PBEsol run on hexagonal TiPo (P6_3/mmc, hexagonal) finished: formation energy = -0.2 eV per atom
HSE06 run on cubic TaMnRuGa (F-43m, cubic) finished: density of states within about 0.2 eV of the Fermi level = 0.433 states/eV per atom, spin polarisation near the Fermi level = -99.65 %, largest spin moment on one atom = 1.758 μB
GFN1-xTB (tight binding) run on tetragonal In4Ga3N7 (I-4m2, tetragonal) finished: shear modulus (Hill average) = 37.44 GPa, Young's modulus (Hill average) = 98.09 GPa, elastic constant C11 = 141.6 GPa, elastic constant C12 = 46.70 GPa, elastic constant C13 = 68.90 GPa, elastic constant C33 = 122.3 GPa
r²SCAN run on (110) tetragonal Pd4AuCu surface (P4/mmm, tetragonal), 11.7 Å slab finished: surface energy = 1.7 J/m²
AM05 run on triclinic Ta3Mo (P-1, triclinic), neutral Mo vacancy defect (VMo), 32-atom supercell finished: density of states within about 0.4 eV of the Fermi level = 1.073 states/eV per atom
HSE06 run on tetragonal In4AlP4As (I-4m2, tetragonal) finished: calculated smallest direct gap = 1.574 eV, hole mass (harmonic mean over directions) = 0.215 m_e
HISS run on B2 CoGa (Pm-3m), Ni substituting for Ga, 1 in 16 finished: density of states within about 0.4 eV of the Fermi level = 0.220 states/eV per atom
r²SCAN run on monoclinic Y4C2Te (P2_1/m, monoclinic), Se atom occupying a Te lattice site (SeTe), substituted fraction x = 1/4 finished: substitution energy = -0.8 eV
PBEsol+SOC run on SmSF (P4/nmm) finished: magnetic moment = 1.7 μB per atom
r²SCAN run on hexagonal MgCo6P4 (P-6m2, hexagonal) finished: density of states within about 0.4 eV of the Fermi level = 0.542 states/eV per atom
PBEsol run on rhombohedral ZnOsF6 (R-3, rhombohedral), Ta atom occupying an Os lattice site (TaOs), substituted fraction x = 1/4 finished: density of states within about 0.4 eV of the Fermi level = 0.386 states/eV per atom, spin polarisation near the Fermi level = -92.47 %, net spin moment of the cell = 5 μB, largest spin moment on one atom = 0.973 μB
r²SCAN run on trigonal AgAlS2 (P3m1, trigonal), Nb atom occupying an Ag lattice site (NbAg), substituted fraction x = 1/9 finished: lattice constant a = 3.514 Å, lattice constant c = 6.910 Å, mean distance from the doped site to its 4 nearest neighbours = 2.593 Å, change in volume per atom = 0.655 %